Within r2SCAN+rVV10, the band of the O-H stretch of hydrogen-bonded OH bonded to Si (the 3rd highest in wavenumber of 3 such; one mode per cell) at the reacting site after the step O-H* + SiMe3(NMe2) → O-SiMe2(NMe2)* + CH4 on OH-terminated amorphous SiO2 (4.1 OH nm⁻²) (simulation cell of 1.5 nm²) (remark: one small patch, and a learned potential made the glass; the product may have lower forms) is found to have a mean length of the stretching bonds of 1.036 Å and a hydrogen-bond length from H to N of 1.60 Å.